Computed values

(110)-oriented monoclinic AuTlI6 surface (space group C2/m), t_film = 12.9 Å by r2SCAN meta-GGA -> EA 4.96 eV
MgCdZn3Te5 (space group R3m), (11-20) surface, 6.6 Å film by vdW-DF2 -> EA 3.98 eV
AcAt3, (0001) film, ~12 Å thick, outermost At replaced by I by HSE06 hybrid DFT -> EA 2.85 eV
(11-20)-oriented rhombohedral Sr2AsI surface (space group R-3m), t_film = 4.6 Å by r2SCAN meta-GGA -> EA 2.03 eV
(010)-oriented monoclinic TiCuTlTe3 surface (space group P2_1/m), t_film = 7.8 Å by r2SCAN meta-GGA -> EA 4.22 eV
HgGa2Se2 (space group C2/m), (010) surface, 5.6 Å film by r2SCAN meta-GGA -> EA 4.32 eV
(11-20)-oriented trigonal Sr2TeBr2 surface (space group P-3m1), t_film = 9.5 Å by HSE06 hybrid DFT -> EA 2.00 eV
half-Heusler LiZnAs (space group F-43m), (110) surface, 8.3 Å film by r2SCAN+D3(BJ) -> EA 2.71 eV